Computed values

A (202̄1) slab of yttrium gallium nitride (Y₃GaN₂) (space group P6₃/mmc, hexagonal) was studied in DFT-r2SCAN, where its surface energy γ equals 1.2 J/m^2.